NiCu2 (Fm-3m), Mn substituting for Ni, 1 in 8 | GGA-PBE (remark: doubtful: the moment doesn't fit the electron count, so bands are partly filled on this k-mesh) | net spin moment of the cell: 3.845 μB | largest spin moment on one atom: 3.604 μB